With RPA@PBEsol//r2SCAN+rVV10, we obtain for the reaction HCl(g) → HCl(surface, split or whole) on initially bare wurtzite ZnO(10-10), after adsorbing 4.5 HCl per nm² (1.34 nm² cell) (remark: not checked against measurements) a mean reaction energy (from zero up to this coverage) of -2.06 eV.